First-principles data

Crystal  Case  Theory  AlF center-of-mass kinetic energy along the surface normal at 7.27 fs [eV]  AlF center-of-mass kinetic energy along the surface normal at 15.98 fs [eV]  AlF center-of-mass kinetic energy along the surface normal at 24.77 fs [eV]  AlF center-of-mass kinetic energy along the surface normal at 36.08 fs [eV]  AlF center-of-mass kinetic energy along the surface normal at 47.72 fs [eV]  AlF center-of-mass kinetic energy along the surface normal at 59.19 fs [eV]
F-modified Al(100) (12.6 F nm⁻² added to the bare surface)  recoil ejection of AlF from the surface, kick along the outward normal to the group AlF as a whole with ligands that it shared with its neighbours, which has 5 Al-F, 2 Al-Al and 1 F-Al bonds to the surface and whose Al lies 1.16 Å below the highest atom, 1.27 nm² cell at 0 K, one trajectory after a recoil of 13.35 eV  r2SCAN molecular dynamics  10.88  7.10  5.67  4.78  4.31  3.87